Calculated properties

monoclinic Rh2Pt5(001) in C2/m, 6.1 Å film
functional: r2SCAN
WF: 5.1 eV

orthorhombic SrCaHgP2 in Cmc21, substitutional Ba impurity at the Sr site (Ba_Sr), 1 in 6
functional: MACE-MPA-0 (machine-learned potential)
energy of substitution: 0.1 eV

orthorhombic MnAlSi in Pnma
functional: SCAN+rVV10
calculated Eg^dir: 1.174 eV

orthorhombic Ca2Al3(100) in Fdd2, 7.6 Å film
functional: HSE06
WF: 3.0 eV

monoclinic CaZnAs(010) in C2/m, 8.4 Å film
functional: LDA
remark: doubtful: it includes the strain energy of another functional's geometry
γ_surf: 0.8 J/m2

eulytite (bismuth orthosilicate), substitutional Hf impurity at the Bi site (Hf_Bi), 1 in 8
functional: r2SCAN
cell parameter a: 10.29 Å
average distance from the impurity site to the 3 nearest atoms: 2.063 Å
change in cell volume per atom: -0.693 %

orthorhombic Sc2Pt4AlGe in Amm2, neutral vacancy on the Pt sublattice (V_Pt) (next to 1 Al, 2 Ge, 4 Pt and 4 Sc), 24-atom cell, from the pure elements
functional: SevenNet-0 (machine-learned potential)
ΔEf: 1.5 eV

tetragonal Cu2ZnSnSe4 (CZTSe) in I-42m
functional: PBE0
calculated E_LUMO − E_HOMO: 1.222 eV

tetragonal SrScPd2Al(100) in I-4m2, 4.3 Å film
functional: r2SCAN+D3(BJ)-ATM
WF: 3.0 eV

tetragonal Rb4IrO4 in I4/m
functional: PBEsol
remark: not the ground state
net magnetization: 0.3 μ_B/atom

Hf2Ti3CN4 in I4mm, (110) surface, 6.5 Å film
functional: rMS-RPBEl
mean density of states in a window of roughly ±0.2 eV centred on EF: 0.341 states/eV per atom

trigonal Hg2Zn4S5Se in P3m1, neutral vacancy on the Hg sublattice (V_Hg) (site 2 of 2), 36-atom cell
functional: r2SCAN
remark: doubtful: the moment doesn't fit the electron count, so bands are partly filled on this k-mesh
calculated largest gap near EF: 1.013 eV
calculated E_LUMO − E_HOMO: 0.000 eV

cubic HfNbMnCo in F-43m
functional: r2SCAN
atomic volume: 15 Å³ per atom

Pb2SeTe in C2/m, In substituting for Pb (site 2 of 2), 1 in 18
functional: HSE06
calculated E_LUMO − E_HOMO: 0.000 eV

tetragonal Y2Ni4AuAs3 in P-4m2, neutral vacancy on the Ni sublattice (V_Ni) (site 2 of 3), 30-atom cell, from the pure elements
functional: r2SCAN
ΔEf: 0.5 eV

tetragonal Ti5Rh4Pd in P4/mmm
functional: PET-MAD-S 1.6 (machine-learned potential)
atomic volume: 15 Å³ per atom